monoclinic ordered Hf0.25Zr0.25Ti0.5S2 [C2/m, #12] | PBE | volume: 21.7 Å³ per atom
cubic ZrO2 | GW (G₀W₀@PBE) | computed band gap: 4.80 eV [experiment: band gap = 5.8 eV (cubic fluorite, indirect)]